Simulation summary

* (101)-oriented SiO2 in the alpha-cristobalite phase with 4.9 surface Cl atoms per nm², etch step (*O)3SiCl + H2O(g) → (*O)2SiCl(OH) + *OH (H2O breaking the Si-O back bond), cell area 1.63 nm²: HSE06-D3(BJ)//r2SCAN+rVV10 with a ωB97M-V cluster correction (remark: r2SCAN+rVV10 missed its lab check on barriers) activation barrier relative to the adsorbed reactants 1.40 eV, energy of the transition state with respect to the infinitely separated reactants 1.21 eV, reverse activation energy 1.23 eV, effective activation energy Ea,eff (greatest rise from any state to any later state) 1.40 eV
* zinc-blende SiGe, vanadium interstitial, an ordered alloy, charge +1, spin 2, about Td symmetry, nucleus: Si with 4 Ge at 2.40 Å, 4.62 Å from the atom with the most spin, mean of 12 alike: DD-PBE0 on HSE06 geometries (remark: the ground state is unsure; a mean over unlike nuclei or directions; the isotropic part lacks core polarization) isotropic ²⁹Si hyperfine parameter A_iso -3.20 MHz, anisotropic ²⁹Si hyperfine constant b (A∥ = a + 2b) -0.07 MHz
* alpha-Al2O3 (space group #167), Ir incorporated on the Al sublattice (IrAl), charge +2, spin 1, about C1 symmetry, nucleus: Al with 6 O at 1.79 to 2.12 Å, 2.89 Å from the atom with the most spin: DD-PBE0 on HSE06 geometries (remark: the isotropic part lacks core polarization) isotropic component of the aluminum-27 hyperfine interaction 4.91 MHz, axial part b of the aluminum-27 hyperfine interaction (A∥ = A_iso + 2b) 1.05 MHz
* a single Mg adatom on bare GaAs(110): transition-state theory on HSE06//r2SCAN+rVV10 with r2SCAN+rVV10's prefactor (remark: the same calculation in r2SCAN+rVV10 missed its lab check on barriers) site-to-site jump frequency per path along the second-easiest direction at 25 °C 3.3e-10 s⁻¹, site-to-site jump frequency per path along the second-easiest direction at 100 °C 9.5e-06 s⁻¹, site-to-site jump frequency per path along the second-easiest direction at 250 °C 1.2 s⁻¹, site-to-site jump frequency per path along the second-easiest direction at 400 °C 760 s⁻¹